Simulation summary

anhydrous carnotite (KUVO₆) was studied in HSE06, where its calculated band gap equals 3.88 eV. Within HSE06, C₁₅H₁₆ClCuN₃O₂ (P1̄, #2) is found to have a calculated band gap of 2.96 eV.